DFT results

When (cyclopentadienyl)tris(dimethylamido)hafnium adsorbed on a full inhibitor layer of acetic acid (bound by AcOH → C2H3O2* + ½ H2; 7.4 per nm²) on bare tungsten(110) (in-plane cell area 1.48 nm²) is calculated with r2SCAN+rVV10, the minimum molecule–inhibitor H–H distance is 2.19 Å, the precursor Hf height above the top non-hydrogen atom of the undisturbed layer is 4.4 Å and the Bader charge of the adsorbate is 0.00 e.
We ran ωB97M-V/SMD//B3LYP-D4 on the third transition state in the aqueous cleavage of the Si-O bond of Si(OH)3-OH by H3PO4 (3 further explicit waters, etchant at 1 mol/L, associative path; at this point: Si-O breaks) and found that its Si-O Wiberg bond order (bond to the leaving group) is 0.20, its q_IAO(central Si) is 1.91 e and its IAO atomic charge on the departing O atom is -0.74 e.
When dissociative electron attachment to gas-phase NbI4 yielding NbI3⁻ + I is calculated with ωB97M-V//ωB97X-D3(BJ) (remark: not checked against measurements; unsure, as CCSD(T) disagrees), the thermochemical threshold at 0 K is -0.11 eV.
When the reaction N-H* + SiMe2(nBu)(NMe2) → N-SiMe2(nBu)* + HNMe2 (SiMe2(nBu)(NMe2) = butyl(dimethylamino)dimethylsilane) on amorphous Si3N4 with 4.3 NH2 and 4.3 NH per 100 Å² of surface (A = 2.33 nm², P = 10 Pa) is calculated with transition-state theory on ωB97M-V//r2SCAN+rVV10 (remark: r2SCAN+rVV10 missed its lab check on sticking probabilities; its edge-sharing tetrahedra may be unusually reactive; one patch of a glass that a learned potential made; the slab has a lower form), the E_a(from adsorbed state, 250 °C) in the Arrhenius rate law is 1.43 eV, the log10(k/s⁻¹) from the adsorbed state at 250 °C is -2.5, the base-10 logarithm of the reverse rate coefficient in s⁻¹ at 250 °C is -3.8 and the log10 of the reaction probability per surface collision at 250 °C is -13.5.